Calculated properties

* monoclinic ZrHfS3Se (Cm): r2SCAN+D3(BJ) average volume per atom 23.2 Å³/atom
* monoclinic Ga4N3P (Cm): GFN1-xTB (tight binding) average volume per atom 15.4 Å³/atom
* tetragonal NbS2 (I4_1/a): MACE-MPA-0 (machine-learned potential) (remark: doubtful: it relaxed to a cell whose proportions differ from the given one's by over 8%) average volume per atom 20.5 Å³/atom
* Ir2Ni (P-3m1), -0.75% biaxial strain in the (11-20) plane: N12 average volume per atom 12.9 Å³/atom
* cubic W4GaTe4Se4 (F-43m): DFT-PBEsol average volume per atom 22.8 Å³/atom
* orthorhombic B3AlP3As (Pmm2): DFT-PBEsol average volume per atom 14.0 Å³/atom
* tetragonal Hf4CoNi3Ge4 (I-42m), under biaxial strain of +2% in the (001) plane: DFT-r2SCAN average volume per atom 15.6 Å³/atom
* hexagonal La2YScO6 (P-6m2): MS2 average volume per atom 19.5 Å³/atom
* monoclinic Mo2As3 (C2/m), under biaxial strain of +1.6% in the (001) plane: DFT-PBEsol average volume per atom 17.3 Å³/atom
* tetragonal TaPd (P4/nmm): DFT (LDA) average volume per atom 15.7 Å³/atom
* trigonal Hf2W7 (P-3m1), under biaxial strain of -3% in the (0001) plane: DFT-PBEsol average volume per atom 16.0 Å³/atom
* tetragonal ErAgTe2 (P-42_1m), at p = 1 GPa: CHGNet 0.3.0 (machine-learned potential) (remark: doubtful: it relaxed to a cell whose proportions differ from the given one's by over 8%) average volume per atom 29.3 Å³/atom